Simulation summary

According to PBEsol+DMFT, the (0001) surface of CrRh<sub>3</sub> intermetallic (P6<sub>3</sub>/mmc) (6.3 Å thick) has a largest lasting moment of a d shell in the paramagnet of 3.743 μB and a largest instantaneous moment of a d shell of 3.959 μB.
At the PBEsol+DMFT level, the (11-20) surface of BaRuPtO6 (P312) (10.5 Å film) shows a largest lasting moment of a d shell in the paramagnet of 2.115 μB and a largest instantaneous moment of a d shell of 2.504 μB.
According to PBEsol+DMFT, TiRe<sub>3</sub>Pd<sub>10</sub>Cu<sub>2</sub> intermetallic (Pmmm) has a largest lasting moment of a d shell in the paramagnet of 0.403 μB, a largest instantaneous moment of a d shell of 1.627 μB and a mass enhancement of the quasiparticles of 1.060.
According to PBEsol+DMFT, the (11-20) surface of Fe<sub>2</sub>Si (iron silicide) (P-3m1) (7.8 Å thick) has a largest lasting moment of a d shell in the paramagnet of 2.230 μB and a largest instantaneous moment of a d shell of 2.555 μB.